According to r2SCAN+rVV10, the removal of one surface atom as SiBr4(g) on Br-covered Si(100) at 10.2 Br atoms/nm², starting from the clean p(2×2) buckled-dimer surface (cell area 1.18 nm²) (remark: not checked against measurements; a rebuilt layer, which a real surface needn't reach; an upper bound) has a removal energy at the easiest site found, with any ligands taken from the surface of 1.42 eV.